Computed values

r2SCAN gives monoclinic ScHfCoSi<sub>2</sub> (No. 12) a worst-axis resistivity scaling figure of merit ρ<sub>0</sub> × λ of 38.9 ×10⁻¹⁶ Ω m² and a transport spin polarization of 19 %. r2SCAN predicts that tetragonal Sc<sub>2</sub>CoAg (No. 123) has an occupation n_3d per Sc atom of 1.9, a DOS-weighted average of E − E<sub>F</sub> over occupied Sc 3d states of -1.79 eV, an occupation n_3d per Co atom of 7.8, a DOS-weighted average of E − E<sub>F</sub> over occupied Co 3d states of -2.10 eV, an occupation n_4d per Ag atom of 9.8 and a DOS-weighted average of E − E<sub>F</sub> over occupied Ag 4d states of -5.33 eV.